Calculated properties

the gas-phase dissociation InMe(SiMe3)⁺ → InMe + SiMe3⁺ by ωB97M-V//ωB97X-D3(BJ) (remark: not checked against measurements) -> dissociation energy at 0 K 1.83 eV
a-InGaZnO4, O atom (bonded to 3 In and 1 Ga; 2.90 Å from the defect) at an O vacancy holding one H (charge -1; as H on metal; the missing O was bonded to 1 In, 2 Ga and 1 Zn; nearest metals Ga at 1.8 Å, Ga at 2.1 Å, In at 2.3 Å, Zn at 2.4 Å and In at 3.7 Å) by HSE06 on r2SCAN geometries (remark: such values missed their lab check; a learned potential made the glass; metals trap two of the electrons, and in HSE06 such forms are almost never as stable as charge +1) -> ¹⁷O QCC (C_Q) -3.80 MHz
IrSi (Pnma, #62), V_Ir–O complex by r2SCAN (remark: not checked against measurements) -> log₁₀ cv for 50% O trapping at 100 °C (cv in vacancies per host atom) -32.1, log₁₀ cv for 50% O trapping at 400 °C (cv in vacancies per host atom) -17.7, log₁₀ cv for 50% O trapping at 800 °C (cv in vacancies per host atom) -11.1
amorphous Al2O3 with 7.2 OH per nm², reaction AlMe3 → AlMe2* + Me* (AlMe3 = trimethylaluminium) at a full inhibitor layer of acetic acid (bound by AcOH + OH* → C2H3O2* + H2O; 5.4 per nm²), less one molecule per cell,, 1.11 nm² cell, gas at 10 Pa by transition-state theory on optB88-vdW//r2SCAN+rVV10 (remark: not checked against measurements; from a constrained structure, not a true saddle; one patch of a glass that a learned potential made; other bonds change too; the product can fall back, so it assumes a further step that takes 1 s; the reference layer relaxed to a lower form; the slab has a lower form; with estimated vibrations) -> log10(net TOF / s⁻¹) at 150 °C, without competing reactions -20.9, log10(net TOF / s⁻¹) at 250 °C, without competing reactions -17.8, log10(net TOF / s⁻¹) at 350 °C, without competing reactions -17.4
polar Pca2₁ Hf0.5Zr0.5O2 containing Dy on 6.25% of cation sites together with compensating O-site vacancies on 1.56% of O sites, zero external stress, single Hf15Zr15Dy2O63 SQS cell, concerted ferroelectric switching by O migration across the cation layers via Pbcm by r2SCAN+rVV10 (remark: 4f levels left out) -> volume per cation at the transition state 33.15 Å³, calculated band gap Eg (at the transition state) 3.83 eV
AlP (F-43m), perfect 60° dislocation, Burgers vector 1/2⟨110⟩, line along ⟨110⟩, glide plane (111), core structure: glide set, with a 5/7 ring and a single period, dipole array with cores 19 Å apart by r2SCAN (remark: not checked against measurements) -> most acute bond angle at the phosphorus core 82 deg, largest bond angle in the P core 134 deg, lowest Voronoi volume change per atom with respect to the bulk, P core -7.9 %, maximum Voronoi volumetric strain of an atom at the P core, relative to bulk 9.1 %
gas-phase dissociative electron attachment e⁻ + SiCl2(NHtBu) → SiCl2 + NHtBu⁻ by ωB97M-V//ωB97X-D3(BJ) (remark: not checked against measurements) -> Eth (thermochemical, 0 K) 1.68 eV
surface-bound CH3CH2CH2CH3 on silicon-terminated tetragonal WSi2(112) by RPBE//rev-vdW-DF2 (remark: the same calculation in rev-vdW-DF2 missed its lab check) -> Ead (negative = bound) 0.20 eV, formation energy referenced to gas-phase CH4 and H2 2.58 eV